Task: estimate the optB88-vdW//rev-vdW-DF2 result for Rh(MeCp)(chd) adsorbed on Rh(111) precovered with 10.2 H per nm² (1.57 nm² cell, chd: 1,3-cyclohexadiene) (remark: the same calculation in rev-vdW-DF2 missed its lab check on clean surfaces).
Answer: adsorbate binding energy (negative = attractive) -1.28 eV and adsorption energy difference from the bare surface (positive if weaker) 0.09 eV

Q: What does ωB97M-V//r2SCAN+rVV10 give for the reaction Al* + 3 F* + CH3COOH(g) → AlF2(CH3COO)(g) + HF(g) at the added Al atom (originally bonded to 5 F) on α-AlF3(01-12) with one added AlF3 unit (1.92 nm² cell) (remark: r2SCAN+rVV10 missed its lab check on which materials etch)?
A: The overall reaction energy per removed atom is 2.84 eV.

Task: estimate the LAK on r2SCAN geometries result for an O atom (bonded to 1 In and 3 Zn; 3.39 Å from the defect) at an O vacancy holding two H (charge 0; as two H on metals; the missing O was bonded to 2 In and 2 Zn; nearest metals Zn at 2.1 Å, Zn at 2.1 Å, In at 2.2 Å, In at 2.8 Å and Zn at 3.2 Å) in amorphous indium-zinc oxide (1:5 In:Zn) (remark: such values missed their lab check; a learned potential made the glass).
Answer: oxygen-17 quadrupolar coupling C_Q -2.35 MHz

Q: What does r2SCAN give for the Co-decorated (21$\bar{3}$1) twin boundary of hcp-Ru (substituted for Ru, areal solute concentration 3.21 atoms/nm²) (remark: the functionals differ on the solute's moment)?
A: The magnetic moment of the Co impurity is 1.56 Bohr magnetons.

Task: estimate the DD-PBE0 on HSE06 geometries result for a complex of interstitial oxygen and germanium incorporated on the zirconium sublattice in monoclinic zirconium dioxide (charge +1, spin 1/2, about C1 symmetry, nucleus: O with 1 O at 1.32 Å and 2 Zr at 2.21 to 2.84 Å, part of the defect and with the most spin).
Answer: ¹⁷O isotropic hyperfine coupling constant -34.3 MHz, ¹⁷O anisotropic HFCC A$_{aniso}$ (A∥ = A$_{iso}$ + 2A_aniso) -80.8 MHz and atomic spin population (Voronoi partitioning) 0.456 electrons

Task: estimate the PBEsol (partly with r2SCAN force constants) + T-matrix and Boltzmann transport result for tantalum incorporated on the aluminum sublattice in cubic aluminum antimonide (charge q = 0, 2S = 2) (remark: the same calculation in r2SCAN missed its lab check; leaves out scattering by the defect's spin or reorientation).
Answer: lattice thermal conductivity κ$_{L}$ (300 K, 1e17 defects/cm³) 40.6 W m-1 K-1, κ$_{L}$ at 300 K with 1 × 10¹⁸ defects/cm³ 39.2 W m-1 K-1, 300 K lattice thermal conductivity at a defect density of 1E19 cm-3 32.0 W m-1 K-1, phonon thermal conductivity at 300 K and a defect density of 1 × 10²⁰ cm⁻³ 17.4 W m-1 K-1 and lattice thermal conductivity at 300 K for a defect concentration of 1 × 10²¹ cm⁻³ 6.40 W m-1 K-1

Task: estimate the r2SCAN result for a Zn atom (bonded to 4 O; 3.59 Å from the defect) at an O vacancy (charge +2; the missing O was bonded to 1 In, 1 Ga and 1 Zn; nearest metals Ga at 2.2 Å, In at 2.5 Å, Zn at 2.6 Å, In at 3.1 Å and Ga at 3.5 Å) in amorphous phase of In-Ga-Zn-O with 3:2:1 cation stoichiometry (remark: not checked against measurements; a learned potential made the glass; without the cell's charged background, about 0.2 eV higher per unit of positive charge; with the core hole its sign may differ).
Answer: ΔE$_{B}$(Zn 1s, initial state) with respect to the pristine-film Zn average 0.36 eV and Zn 1s binding energy shift in the initial-state approximation, relative to the same atom without the defect 0.07 eV

Task: estimate the PBEsol on HSE06 geometries result for scandium incorporated on the silicon sublattice in orthorhombic Si$_{2}$N$_{2}$O (disilicon dinitride oxide) in Cmc2$_{1}$, no. 36 (charge +1, spin 1, about C1 symmetry, nucleus: O with 2 Si at 1.61 to 1.64 Å, 2.64 Å from the atom with the most spin).
Answer: ¹⁷O isotropic hyperfine coupling constant -4.25 MHz, ¹⁷O anisotropic HFCC A$_{aniso}$ (A∥ = A$_{iso}$ + 2A_aniso) -2.46 MHz, nuclear quadrupole coupling constant of ¹⁷O -4.74 MHz and atomic spin population (Voronoi partitioning) 0.030 electrons

Task: estimate the PBEsol on rescaled r2SCAN geometries result for a free-standing 1.18 nm thick (111) film of Mo in Im-3m (13 atomic layers, with 5.8 N atoms/nm² adsorbed in an ordered layer on the top face, 300 K, current along [10-1]) (remark: not checked against measurements).
Answer: ballistic conductance normalised to width 7.13 G₀/nm, area-normalized ballistic conductance 0.471 ×10¹⁵ S/m², area-normalized ballistic conductance relative to bulk 0.381, conductivity normalised by its bulk value at the same constant τ 0.113 and ballistic conductance normalised by that of the bare film for the same transport direction 0.925

Task: estimate the HSE06 result for a complex of sulfur incorporated on the nitrogen sublattice and iron incorporated on the gallium sublattice in hexagonal gallium(III) nitride (charge +1, spin 5/2, about C3v symmetry, nucleus: N with 4 Ga at 1.96 to 1.98 Å, 2.79 Å from the atom with the most spin).
Answer: isotropic hyperfine parameter A$_{iso}$ of ¹⁴N 1.38 MHz, axial part b of the ¹⁴N hyperfine interaction (A∥ = a$_{iso}$ + 2b) 0.42 MHz, ¹⁴N NQCC 0.18 MHz, asymmetry parameter of the electric-field-gradient (EFG) tensor 0.00, atomic spin population (Voronoi partitioning) 0.026 electrons and N$_{s}$↑ − N$_{s}$↓ in the atom's PAW sphere 0.003 electrons

Q: What does optB88-vdW//rev-vdW-DF2 give for the reaction NH* + O* → OH* + N* on Pt(111) (remark: not checked against measurements)?
A: The reaction energy with each species adsorbed separately is 0.38 eV.

Q: What does r2SCAN+rVV10//rev-vdW-DF2 give for CH$_{3}$ adsorbate on tetragonal WSi$_{2}$(112) (Si termination) precovered with CH at 4.8 nm⁻² (simulation cell of 1.24 nm² in the surface plane) (remark: the same calculation in rev-vdW-DF2 missed its lab check on clean surfaces; the surface itself rearranges)?
A: The adsorbate binding energy (negative = attractive) is -2.95 eV and the adsorption energy difference from the bare surface (positive if weaker) is -0.08 eV.

Q: What does rev-vdW-DF2 give for the reaction SiH3Cl* → SiH3* + Cl* on Si-terminated NiSi2(111) precovered with 5.2 CH2CHCH2 per nm² (1.15 nm² cell) (remark: this method missed its lab check on clean surfaces' barriers; the layer has a lower arrangement that the search missed; the surface itself rearranges; the layer rearranges into a higher form than its reference, and a lower one may exist; the search may have missed a lower arrangement of the layer; only an estimate, as no saddle converged)?
A: The transition-state energy relative to the gas-phase reactant is 1.91 eV and the transition-state energy relative to that on the clean surface, both referenced to the gas phase is 1.65 eV.

Task: estimate the r2SCAN+rVV10 result for the reaction S-S + HCl → S-Cl + H-S of one molecule with one S-S bond in non-crystalline GeS$_{2}$ (at one 2.05 Å bond picked for a low transition state, with the attacked S bonded to 1 S and 1 Ge, and the leaving S to 1 S and 1 Ge at an angle of 100° to the bond, at the transition state) (remark: a learned potential made the glass; the highest of 2 saddles; the attacked bond doesn't fully break).
Answer: S(attacked)–S(leaving) distance 2.12 Å, distance between the attacked S and the Cl of the molecule 2.69 Å, distance d(Cl–H) between the molecule's Cl and the H being transferred 4.55 Å and d(S_leaving–H_transferred) 1.37 Å

Q: What does optB86b-vdW on r2SCAN geometries give for platinum incorporated on the silicon sublattice in cubic RuSi (ruthenium monosilicide) in Pm$\bar{3}$m, no. 221 (remark: not checked against measurements)?
A: The Pt impurity formation energy, referenced to bulk Pt and bulk Si is 2.19 eV.

Q: What does r2SCAN give for an O atom (bonded to 2 Ga and 2 Zn; 2.83 Å from the defect) at interstitial H (charge +1; as a hydroxyl; nearest metals Ga at 2.2 Å, Ga at 2.4 Å, Zn at 2.5 Å, Zn at 2.7 Å and Zn at 2.9 Å) in amorphous gallium-zinc oxide (1:2 Ga:Zn) (remark: not checked against measurements; a learned potential made the glass; without the cell's charged background, about 0.2 eV higher per unit of positive charge; with the core hole its sign may differ)?
A: The ΔE$_{B}$(O 1s, initial state) with respect to the pristine-film O average is 0.82 eV and the O 1s binding energy shift in the initial-state approximation, relative to the same atom without the defect is 0.01 eV.